DFT results

Task: estimate the HSEsol result for CeGd$_{3}$O$_{4}$ [Amm2] (under 15 GPa).
Answer: largest spin moment on one atom 7.010 μB